Computed values

Formula & System & Method & Remark & Result \\
\hline
removal of one chlorine atom from an isolated NHCl molecule to leave NH & - & r2SCAN-D4//ωB97X-D3(BJ) & not checked against measurements & bond dissociation energy at 0 K 2.77 eV \\
dissociation of adsorbed SiH2Cl2 into adsorbed SiH2Cl and Cl on W(110) & - & RPBE//rev-vdW-DF2 & not checked against measurements & reaction energy (each species adsorbed separately) -0.74 eV \\
silicon (Si) & indium substitutional adjacent to hydrogen at an interstitial site, most favourable atomic arrangement for each defect charge & r2SCAN & - & relaxation volume (charge 0) 18.8 Å³; slope of the formation energy with tensile biaxial strain in the (001) plane (charge 0, minimum over orientations) -150 meV/%; slope of the formation energy with tensile biaxial strain in the (001) plane (charge 0, maximum over orientations) -132 meV/%; slope of the formation energy with tensile strain under uniaxial stress along [110] (charge 0, minimum over orientations) -78 meV/%; slope of the formation energy with tensile strain under uniaxial stress along [110] (charge 0, maximum over orientations) -56 meV/% \\
bare, unpassivated (110) NiAl & O atom (bonded to C, and to Al of the surface) of intact adsorbed EtCOOH, at a coverage of 1.08/nm² & r2SCAN on r2SCAN+rVV10 geometries & - & Bader charge of O (ground state) -1.36 e; Bader charge of O (with the core hole, counting its charge) -0.83 e; adsorbate's gain of Bader electrons with the core hole (which overstates the charge transfer) 0.61 \\
5-atom rhodium nucleus on clean TiN(111) (Ti-terminated) & lowest-energy isomer identified, without surface reaction & r2SCAN+rVV10 & this method missed its lab check; a larger cell may hold a lower, longer shape; the slab's magnetism may be an artefact & energy per atom relative to the bulk metal -0.62 eV; binding energy per atom against free atoms (positive if bound) 6.40 eV; energy to split into adsorbed clusters of 3 and 2 atoms 0.48 eV \\
SiCl2 adsorbate on a fluorinated m-HfO2(-111) slab, 18.3 F atoms/nm² & intact molecule, surface coverage 0.76 nm^-2 & r2SCAN+rVV10 & not checked against measurements; the surface is metastable, as it has a lower form & adsorption energy (negative if bound) -0.54 eV \\
gaseous Sn(O)Me2 & name: dimethyloxotin & ωB97M-V//ωB97X-D3(BJ) & - & O 2p share of the orbital emptied by vertical ionization 88 %; C 2p share of the orbital emptied by vertical ionization 8 %; root-mean-square radius of the orbital emptied by vertical ionization 1.4 Å \\
amorphous SiO2 with 2.1 OSiMe3 and 2.1 OH per nm² & recoil ejection of H from the surface, kick along the outward normal to the H atom, which has 1 H-C bond to the surface and is outermost, 1.45 nm² cell at 0 K & r2SCAN molecular dynamics & not checked against measurements; a learned potential made the glass; from the kinematics of one elastic head-on hit from behind, so not a sputtering threshold & minimum He ion energy to give the threshold recoil 7.52 eV; minimum Ne ion energy to give the threshold recoil 26.7 eV; minimum Ar ion energy to give the threshold recoil 50.3 eV; minimum Kr ion energy to give the threshold recoil 103 eV; minimum Xe ion energy to give the threshold recoil 160 eV; minimum electron energy to give the threshold recoil 2.22 keV \\
the aqueous oxidation of the Si-Ge bond of Si(GeH3)(OH)2-GeH3 (a cluster model of SiGe) by H2O2 with H3O⁺ & 3 further explicit waters, etchant at 1 mol/L, its parts already together, multistep oxidation & ωB97M-V/SMD//B3LYP-D4 & this method missed its lab check; ωB97M-V's barriers for Ge and SiGe are far above those from measured etch rates & gas-phase electronic part of the Gibbs energy barrier at 25 °C -44.3 kJ/mol; continuum solvation part of the Gibbs energy barrier at 25 °C 68.6 kJ/mol; zero-point part of the Gibbs energy barrier at 25 °C 0.1 kJ/mol; thermal enthalpy part of the Gibbs energy barrier at 25 °C -1.4 kJ/mol; entropic (-TΔS) part of the Gibbs energy barrier at 25 °C 56.8 kJ/mol \\
Al(N(CH3)2)3Cl(ad) → Al(N(CH3)2)3(ad) + Cl(ad) on RuAl(100) (Al-terminated) & - & rev-vdW-DF2 & this method puts whole depositions too far uphill & reaction energy (each species adsorbed separately) 0.14 eV \\
β-silicon nitride & vanadium incorporated on the silicon sublattice, M_tot = 1 μ_B at q = 0, M_tot = 2 μ_B at q = -1 & HSE06 & such values missed their lab check & relaxation energy (charge 0, from the geometry of charge -1) 0.79 eV; Huang Rhys factor (charge 0, from the geometry of charge -1) 10; effective phonon energy (charge 0, along the 0/-1 configuration coordinate) 68 meV; relaxation energy (charge -1, from the geometry of charge 0) 0.80 eV; Huang Rhys factor (charge -1, from the geometry of charge 0) 11; effective phonon energy (charge -1, along the 0/-1 configuration coordinate) 66 meV \\
amorphous In-Ga-Zn-O (In:Ga:Zn = 1:2:1) & O atom (bonded to 1 Ga and 2 Zn at 1.80 to 1.97 Å), defect-free, melt-quenched sample 2 & r2SCAN & such values missed their lab check; a learned potential made the glass; the sign means little, as η is near 1 & quadrupole coupling C_Q of ¹⁷O -4.16 MHz; field-gradient asymmetry η 0.94 \\